PBEsol run on hexagonal Co (P6/mmm, no. 191), (10-11)-oriented surface, film 9.8 angstroms in thickness finished: surface energy = 2.67 J/m2; vs observed: Co (Fm-3m): mean surface energy 1.95 J/m² (solid at melting point)
PBEsol run on trigonal Y₃ZnGa₂ (P-3m1, no. 164), (10-10)-oriented surface, film 8.6 angstroms in thickness finished: surface energy = 1.28 J/m2
r2SCAN run on orthorhombic Sr₃Mg₂Au₃Sn (Amm2, no. 38), (110)-oriented surface, film 8.2 angstroms in thickness finished: surface energy = 0.80 J/m2
PBEsol run on tetragonal Pt₃PdNi₄ (P4mm, no. 99), (110)-oriented surface, film 9.5 angstroms in thickness finished: surface energy = 2.35 J/m2
MACE-MPA-0 (machine-learned potential) run on rhombohedral Mg₄Ag₃Sn (R-3m, no. 166), (11-20)-oriented surface, film 9.5 angstroms in thickness finished: surface energy = 0.65 J/m2
HSE06 run on tetragonal Pt₃Ag₅ (P4/mmm, no. 123), (110)-oriented surface, film 7.9 angstroms in thickness (remark: doubtful: it includes the strain energy of another functional's geometry) finished: surface energy = 1.16 J/m2
PBEsol run on CuZn3Ga (Cmcm), (010) surface, 17.2 Å film finished: surface energy = 1.12 J/m2
PET-OMat-S (machine-learned potential) run on rhombohedral Ti₂GaN (R3m, no. 160), (11-20)-oriented surface, film 8.9 angstroms in thickness finished: surface energy = 2.03 J/m2
HISS run on monoclinic AgCu₉ (C2/m, no. 12), (010)-oriented surface, film 5.4 angstroms in thickness (remark: doubtful: it includes the strain energy of another functional's geometry) finished: surface energy = 1.32 J/m2
r²SCAN+D3(BJ) run on cubic Nb₄SbSe₈ (F-43m, no. 216), (001)-oriented surface, film 15.8 angstroms in thickness finished: surface energy = 0.43 J/m2
r2SCAN run on tetragonal Cu₂InAlTe₄ (I-4, no. 82), (100)-oriented surface, film 15.2 angstroms in thickness finished: surface energy = 0.62 J/m2
vdW-DF3-opt2 run on MgBi2 (C2/m), (100) surface, 10.2 Å film (remark: doubtful: it includes the strain energy of another functional's geometry) finished: surface energy = 0.49 J/m2
PET-OMat-S (machine-learned potential) run on tetragonal Nb₂Co (I4/mcm, no. 140), (101)-oriented surface, film 7.7 angstroms in thickness finished: surface energy = 2.35 J/m2
r²SCAN+rVV10 run on Cr3Pd7 (C2/m), (010) surface, 7.7 Å film (remark: not the ground state; doubtful: it includes the strain energy of another functional's geometry) finished: surface energy = 2.02 J/m2
SevenNet-l3i5 (machine-learned potential) run on rhombohedral Pt₃Ni (R-3m, no. 166), (11-20)-oriented surface, film 5.4 angstroms in thickness finished: surface energy = 1.66 J/m2
r²SCAN+SOC run on trigonal V₃WAl₂C₂ (P3m1, no. 156), (11-20)-oriented surface, film 4.4 angstroms in thickness (remark: doubtful: it includes the strain energy of another functional's geometry) finished: surface energy = 2.78 J/m2